Computed values

r²SCAN+rVV10 predicts that Pm-3m Ti3AlC(100) on Fm-3m Ag(100) has a work of separation of 2.88 J/m², a shortest distance across of 2.83 Å and a contact potential of -0.385 eV.
r²SCAN+rVV10 predicts that silver (110) on top of Li$_2$CeP$_2$ (0001) (remark: this method failed a lab check: work of separation) has a work of separation of 1.05 J/m².
r²SCAN+rVV10 gives tantalum arsenide (103) on top of ditantalum boride (101) a work of separation of 3.34 J/m², a shortest distance across of 2.25 Å and a contact potential of 1.24 eV.
r²SCAN+rVV10 predicts that aluminum (111) on top of trivanadium silicide (100) has a work of separation of 3.31 J/m², a shortest distance across of 2.41 Å and a contact potential of 0.275 eV.